Computed values

monoclinic HfO$_2$(001) (aminated, bridging NH$_2$: 3.8 nm⁻², bridging OH: 3.8 nm⁻²), reaction N-H* + HfCl4 → N-HfCl3* + HCl at a full inhibitor layer of aniline (bound by aniline + NH2* → C6H6N* + NH3; 3.8 per nm²), less one molecule per cell,, 1.06 nm² slab cell, gas phase at 10 Pa / transition-state theory on HSE06-D3(BJ)//r2SCAN+rVV10 (remark: not checked against measurements; the slab has a lower form; with estimated vibrations) / log10 of the first-order rate constant for reaction of the adsorbed species, in s⁻¹, at 250 °C -0.3